Computed values

1. melt-quenched amorphous Si₀.₆₁B₀.₂₈Li₀.₁₁O₁.₆₉₅: r2SCAN meta-GGA (remark: a learned potential made the glass) static dielectric constant 4.15
2. melt-quenched amorphous Ge₀.₀₆Se₀.₉₄: r²SCAN with HSE06's shift (remark: a learned potential made the glass) refractive index at 1550 nm 2.613
3. melt-quenched amorphous Sn₀.₁₂Ge₀.₂₅Te₀.₆₃: r²SCAN+rVV10 (remark: a learned potential made the glass) density 5.651 g/cm³, Young's modulus 24.8 GPa, mean coordination 2.85, mean bond length 2.788 Å, formation energy 0.000536 eV/atom
4. melt-quenched amorphous ZrAlOxNy (Zr:Al = 66:34, O:N = 78:22): r²SCAN+rVV10 (remark: a learned potential made the glass) density 4.812 g/cm³, Young's modulus 139 GPa, mean coordination of the cations 5.53, mean bond length 2.056 Å, formation energy -3.04 eV/atom
5. amorphous Al83Sr17 oxide: r2SCAN meta-GGA (remark: a learned potential made the glass) static dielectric constant 9.06
6. melt-quenched amorphous Zn₀.₆₂In₀.₃₈O₁.₁₉: r²SCAN with HSE06's shift (remark: a learned potential made the glass) refractive index at 633 nm 2.156
7. melt-quenched amorphous Ga₀.₁₂Ge₀.₁₈Se₀.₇: a learned potential density 4.179 g/cm³, number density 32.81 atoms/nm³, mean coordination 2.665
8. melt-quenched amorphous Zr₀.₄₉Ti₀.₂₆Si₀.₁₈Y₀.₀₇O₁.₉₆₅: r²SCAN+rVV10 (remark: a learned potential made the glass) density 4.531 g/cm³, Young's modulus 118 GPa, mean coordination of the cations 5.81, mean bond length 2.034 Å, formation energy -3.44 eV/atom
9. melt-quenched amorphous AlBaHfLaOxNy (Al:Ba:Hf:La = 50:24:18:8, O:N = 78:22): r2SCAN meta-GGA (remark: a learned potential made the glass) static dielectric constant 13.3
10. melt-quenched amorphous ZrHfLaOxNy (Zr:Hf:La = 84:10:6, O:N = 92:8): r²SCAN+rVV10 (remark: a learned potential made the glass) density 5.889 g/cm³, Young's modulus 125 GPa, mean coordination of the cations 6.44, mean bond length 2.160 Å, formation energy -3.49 eV/atom
11. a-La31.6Mg10.5O57.9: r²SCAN+rVV10 (remark: a learned potential made the glass) density 5.685 g/cm³, Young's modulus 80.3 GPa, mean coordination of the cations 5.77, mean bond length 2.366 Å, formation energy -3.45 eV/atom
12. melt-quenched amorphous Ge₀.₁₄Te₀.₇₈Se₀.₀₈: r²SCAN with HSE06's shift (remark: a learned potential made the glass; this method failed a lab check: Tauc gap, between like materials) calculated Tauc gap 0.714 eV
13. amorphous Si35In12Te53: r²SCAN with HSE06's shift (remark: a learned potential made the glass; this method failed a lab check: Tauc gap, between like materials) calculated Tauc gap 1.06 eV
14. melt-quenched amorphous Ge₀.₁₇As₀.₃₇Sb₀.₁₅Te₀.₃₁: r²SCAN with HSE06's shift (remark: a learned potential made the glass) refractive index at 1550 nm 4.582
15. a-Fe₀.₆₅B₀.₁₃P₀.₂₂: r2SCAN meta-GGA (remark: a learned potential made the glass) density 6.742 g/cm³, mean coordination 11.3, mean bond length 2.461 Å, formation energy -0.110 eV/atom
16. melt-quenched amorphous Ge₀.₂₆Se₀.₇₄: r²SCAN with HSE06's shift (remark: a learned potential made the glass; this method failed a lab check: Tauc gap, between like materials) calculated Tauc gap 1.79 eV
17. melt-quenched amorphous In₀.₆₄Sn₀.₃₆O₁.₆₈: r2SCAN meta-GGA (remark: a learned potential made the glass) static dielectric constant 15.0
18. melt-quenched amorphous SiBOxNy (Si:B = 51:49, O:N = 68:32): r2SCAN meta-GGA (remark: a learned potential made the glass) static dielectric constant 4.67
19. amorphous Hf66Zr20Lu14 oxide: r²SCAN with HSE06's shift (remark: a learned potential made the glass) calculated Tauc gap 5.31 eV, refractive index at 633 nm 2.102
20. melt-quenched amorphous Ta₀.₅₂Nb₀.₄₁Ge₀.₀₇O₂.₄₆₅: r²SCAN with HSE06's shift (remark: a learned potential made the glass) calculated Tauc gap 4.32 eV, refractive index at 633 nm 2.077
21. amorphous Zn52In29Si19 oxide: r2SCAN meta-GGA (remark: a learned potential made the glass) static dielectric constant 13.0
22. melt-quenched amorphous SiCaYOxNy (Si:Ca:Y = 60:32:8, O:N = 53:47): r²SCAN with HSE06's shift (remark: a learned potential made the glass) calculated Tauc gap 4.77 eV, refractive index at 633 nm 1.857
23. a-Mo₀.₅₇Ta₀.₂₅Co₀.₁₈: r2SCAN meta-GGA (remark: a learned potential made the glass) density 11.73 g/cm³, mean coordination 12.8, mean bond length 2.851 Å, formation energy 0.216 eV/atom
24. amorphous As31Ag15Se54: r²SCAN with HSE06's shift (remark: a learned potential made the glass; this method failed a lab check: Tauc gap, between like materials) calculated Tauc gap 1.22 eV